NbTl<sub>3</sub>Br<sub>2</sub>F<sub>6</sub> (space group P-3m1) by r²SCAN shifted to the HSE06 gap => threshold energy for direct absorption of 1 per micrometer 3.19 eV, calculated excess of the optical onset over the energy gap 0.62 eV, threshold energy for direct absorption of 10 per micrometer 4.17 eV, 589 nm absorption coefficient due to k-conserving transitions 0.00 per μm, ideal solar cell efficiency η (thickness L = 0.5 μm, direct absorption) 2.7 %
ErLa<sub>3</sub>Cs<sub>4</sub>S<sub>8</sub> (space group R-3m) by r²SCAN+rVV10 shifted to the HSE06 gap (remark: 4f levels left out) => threshold energy for direct absorption of 1 per micrometer 3.39 eV, calculated excess of the optical onset over the energy gap 0.20 eV, threshold energy for direct absorption of 10 per micrometer 3.69 eV, 589 nm absorption coefficient due to k-conserving transitions 0.00 per μm, ideal solar cell efficiency η (thickness L = 0.5 μm, direct absorption) 1.7 %
alpha-cristobalite SiO2 (space group P41212) by r²SCAN shifted to the HSE06 gap => threshold energy for direct absorption of 1 per micrometer 9.15 eV, calculated excess of the optical onset over the energy gap 1.65 eV, threshold energy for direct absorption of 10 per micrometer 9.55 eV, 589 nm absorption coefficient due to k-conserving transitions 0.00 per μm, ideal solar cell efficiency η (thickness L = 0.5 μm, direct absorption) 0.0 %
K2Co(CO3)2·4H2O (space group P21/c) by r²SCAN+U+rVV10 shifted to the HSE06 gap => threshold energy for direct absorption of 1 per micrometer 5.50 eV, calculated excess of the optical onset over the energy gap 0.51 eV, threshold energy for direct absorption of 10 per micrometer 6.52 eV, 589 nm absorption coefficient due to k-conserving transitions 0.00 per μm, ideal solar cell efficiency η (thickness L = 0.5 μm, direct absorption) 0.0 %
C<sub>7</sub>H<sub>10</sub>O<sub>5</sub> (space group P1) by r²SCAN+rVV10 shifted to the HSE06 gap => threshold energy for direct absorption of 1 per micrometer 6.64 eV, calculated excess of the optical onset over the energy gap 0.00 eV, threshold energy for direct absorption of 10 per micrometer 7.46 eV, 589 nm absorption coefficient due to k-conserving transitions 0.00 per μm, ideal solar cell efficiency η (thickness L = 0.5 μm, direct absorption) 0.0 %
Tl2InPuBr8 (space group P2/m) by r²SCAN+rVV10 shifted to the HSE06 gap => threshold energy for direct absorption of 1 per micrometer 3.76 eV, calculated excess of the optical onset over the energy gap 1.16 eV, threshold energy for direct absorption of 10 per micrometer 4.51 eV, 589 nm absorption coefficient due to k-conserving transitions 0.00 per μm, ideal solar cell efficiency η (thickness L = 0.5 μm, direct absorption) 1.0 %
Li5CrCl8 (space group Cmmm) by r²SCAN+U shifted to the HSE06 gap => threshold energy for direct absorption of 1 per micrometer 4.35 eV, calculated excess of the optical onset over the energy gap 0.16 eV, threshold energy for direct absorption of 10 per micrometer 4.59 eV, 589 nm absorption coefficient due to k-conserving transitions 0.00 per μm, ideal solar cell efficiency η (thickness L = 0.5 μm, direct absorption) 0.0 %
CaSnH<sub>12</sub>P<sub>6</sub>O<sub>12</sub> (space group R-3) by r²SCAN+rVV10 shifted to the HSE06 gap => threshold energy for direct absorption of 1 per micrometer 6.28 eV, calculated excess of the optical onset over the energy gap 0.17 eV, threshold energy for direct absorption of 10 per micrometer 6.51 eV, 589 nm absorption coefficient due to k-conserving transitions 0.00 per μm, ideal solar cell efficiency η (thickness L = 0.5 μm, direct absorption) 0.0 %
Li2TiGeO5 (space group P4/nmm) by r²SCAN shifted to the HSE06 gap => threshold energy for direct absorption of 1 per micrometer 6.03 eV, calculated excess of the optical onset over the energy gap 0.48 eV, threshold energy for direct absorption of 10 per micrometer 6.50 eV, 589 nm absorption coefficient due to k-conserving transitions 0.00 per μm, ideal solar cell efficiency η (thickness L = 0.5 μm, direct absorption) 0.0 %
GaRbO<sub>2</sub> (space group I-42d) by r²SCAN shifted to the HSE06 gap => threshold energy for direct absorption of 1 per micrometer 4.90 eV, calculated excess of the optical onset over the energy gap 0.06 eV, threshold energy for direct absorption of 10 per micrometer 5.52 eV, 589 nm absorption coefficient due to k-conserving transitions 0.00 per μm, ideal solar cell efficiency η (thickness L = 0.5 μm, direct absorption) 0.0 %
Ca<sub>2</sub>RbCs<sub>2</sub>F<sub>7</sub> (space group I4/mmm) by r²SCAN shifted to the HSE06 gap => threshold energy for direct absorption of 1 per micrometer 8.49 eV, calculated excess of the optical onset over the energy gap 0.20 eV, threshold energy for direct absorption of 10 per micrometer 9.46 eV, 589 nm absorption coefficient due to k-conserving transitions 0.00 per μm, ideal solar cell efficiency η (thickness L = 0.5 μm, direct absorption) 0.0 %
Mo<sub>2</sub>La<sub>2</sub>O<sub>9</sub> (space group P1) by r²SCAN shifted to the HSE06 gap => threshold energy for direct absorption of 1 per micrometer 4.21 eV, calculated excess of the optical onset over the energy gap 0.06 eV, threshold energy for direct absorption of 10 per micrometer 4.59 eV, 589 nm absorption coefficient due to k-conserving transitions 0.00 per μm, ideal solar cell efficiency η (thickness L = 0.5 μm, direct absorption) 0.0 %
LaClF2 (space group Cmcm) by r²SCAN shifted to the HSE06 gap => threshold energy for direct absorption of 1 per micrometer 6.92 eV, calculated excess of the optical onset over the energy gap 0.19 eV, threshold energy for direct absorption of 10 per micrometer 7.03 eV, 589 nm absorption coefficient due to k-conserving transitions 0.00 per μm, ideal solar cell efficiency η (thickness L = 0.5 μm, direct absorption) 0.0 %
CaB<sub>4</sub>O<sub>6</sub>F<sub>2</sub> (space group P-1) by r²SCAN shifted to the HSE06 gap => threshold energy for direct absorption of 1 per micrometer 8.53 eV, calculated excess of the optical onset over the energy gap 0.81 eV, threshold energy for direct absorption of 10 per micrometer 9.09 eV, 589 nm absorption coefficient due to k-conserving transitions 0.00 per μm, ideal solar cell efficiency η (thickness L = 0.5 μm, direct absorption) 0.0 %
BeGdTlF<sub>6</sub> (space group P2<sub>1</sub>/m) by r²SCAN shifted to the HSE06 gap => threshold energy for direct absorption of 1 per micrometer 7.00 eV, calculated excess of the optical onset over the energy gap 0.26 eV, threshold energy for direct absorption of 10 per micrometer 7.61 eV, 589 nm absorption coefficient due to k-conserving transitions 0.00 per μm, ideal solar cell efficiency η (thickness L = 0.5 μm, direct absorption) 0.0 %
Cs5OCl2F (space group Cmc21) by r²SCAN+rVV10 shifted to the HSE06 gap => threshold energy for direct absorption of 1 per micrometer 3.34 eV, calculated excess of the optical onset over the energy gap 0.49 eV, threshold energy for direct absorption of 10 per micrometer 4.42 eV, 589 nm absorption coefficient due to k-conserving transitions 0.00 per μm, ideal solar cell efficiency η (thickness L = 0.5 μm, direct absorption) 2.4 %
Pb<sub>2</sub>TlKBr<sub>6</sub> (space group R3) by r²SCAN+rVV10 shifted to the HSE06 gap => threshold energy for direct absorption of 1 per micrometer 3.28 eV, calculated excess of the optical onset over the energy gap 0.02 eV, threshold energy for direct absorption of 10 per micrometer 3.71 eV, 589 nm absorption coefficient due to k-conserving transitions 0.00 per μm, ideal solar cell efficiency η (thickness L = 0.5 μm, direct absorption) 2.3 %
MnCu<sub>2</sub>Tl<sub>2</sub>Br<sub>6</sub> (space group C2/m) by r²SCAN+U+rVV10 shifted to the HSE06 gap => threshold energy for direct absorption of 1 per micrometer 3.44 eV, calculated excess of the optical onset over the energy gap 0.21 eV, threshold energy for direct absorption of 10 per micrometer 3.91 eV, 589 nm absorption coefficient due to k-conserving transitions 0.00 per μm, ideal solar cell efficiency η (thickness L = 0.5 μm, direct absorption) 1.5 %
Ta<sub>2</sub>FeMg<sub>2</sub>O<sub>8</sub> (space group C2/c) by r²SCAN+U shifted to the HSE06 gap => threshold energy for direct absorption of 1 per micrometer 3.55 eV, calculated excess of the optical onset over the energy gap 0.37 eV, threshold energy for direct absorption of 10 per micrometer 4.87 eV, 589 nm absorption coefficient due to k-conserving transitions 0.00 per μm, ideal solar cell efficiency η (thickness L = 0.5 μm, direct absorption) 1.3 %
SnTlAsF<sub>6</sub> (space group P3) by r²SCAN+rVV10 shifted to the HSE06 gap => threshold energy for direct absorption of 1 per micrometer 4.39 eV, calculated excess of the optical onset over the energy gap 0.07 eV, threshold energy for direct absorption of 10 per micrometer 5.44 eV, 589 nm absorption coefficient due to k-conserving transitions 0.00 per μm, ideal solar cell efficiency η (thickness L = 0.5 μm, direct absorption) 0.0 %
C<sub>15</sub>H<sub>16</sub>N<sub>2</sub> (space group P-1) by r²SCAN+rVV10 shifted to the HSE06 gap => threshold energy for direct absorption of 1 per micrometer 3.92 eV, calculated excess of the optical onset over the energy gap 0.20 eV, threshold energy for direct absorption of 10 per micrometer 3.94 eV, 589 nm absorption coefficient due to k-conserving transitions 0.00 per μm, ideal solar cell efficiency η (thickness L = 0.5 μm, direct absorption) 0.1 %
C<sub>17</sub>H<sub>15</sub>BrO<sub>2</sub>S (space group P-1) by r²SCAN+rVV10 shifted to the HSE06 gap => threshold energy for direct absorption of 1 per micrometer 3.58 eV, calculated excess of the optical onset over the energy gap 0.03 eV, threshold energy for direct absorption of 10 per micrometer 3.58 eV, 589 nm absorption coefficient due to k-conserving transitions 0.00 per μm, ideal solar cell efficiency η (thickness L = 0.5 μm, direct absorption) 0.9 %
C<sub>20</sub>H<sub>24</sub>N<sub>4</sub>O<sub>8</sub> (space group P-1) by r²SCAN+rVV10 shifted to the HSE06 gap => threshold energy for direct absorption of 1 per micrometer 3.89 eV, calculated excess of the optical onset over the energy gap 1.22 eV, threshold energy for direct absorption of 10 per micrometer 3.94 eV, 589 nm absorption coefficient due to k-conserving transitions 0.00 per μm, ideal solar cell efficiency η (thickness L = 0.5 μm, direct absorption) 1.4 %
MgSeO<sub>3</sub> (space group Pnma) by r²SCAN shifted to the HSE06 gap => threshold energy for direct absorption of 1 per micrometer 6.40 eV, calculated excess of the optical onset over the energy gap 0.16 eV, threshold energy for direct absorption of 10 per micrometer 6.49 eV, 589 nm absorption coefficient due to k-conserving transitions 0.00 per μm, ideal solar cell efficiency η (thickness L = 0.5 μm, direct absorption) 0.0 %